[r2SCAN] Nb₈CN₃ (space group P3̄m1, no. 164), substitutional oxygen impurity at the nitrogen site (site 2 of 2), 1 in 12: substitution energy = -0.58 eV